Computed values

When pyrite-type germanium dioxide is calculated with HSE06, the calculated direct band gap is 3.194 eV. Measurements on GeO2 (rutile, P42/mnm) find a band gap of 4.68 eV.
When CdZn2Se2Te (P3m1) is calculated with MN12-SX, the calculated electronic band gap is 0.71 eV.